Formula; Case; Functional; Remark; Force on the incident particle [eV/Å]; Distance from the impinging particle to its closest fluorine neighbor [Å]; Depth of the projectile relative to the highest host atom (positive below, negative above) [Å]; Projectile kinetic energy [eV]
F/Si(100)-(2×1) (two F per dimer, one on each atom); one impact of a neutral 50 eV Ar atom, θ = 0°, impact point 0.1 Å from the uppermost Si atom, impact parameter 0.59 Å to an F at +1.5 Å and 0.10 Å to an Si at 0 Å relative to the top, T_s = 0 K, at the instant of maximum projectile force; r2SCAN molecular dynamics; one trajectory, not a mean; 40.7; 1.38; -2.37; 25.59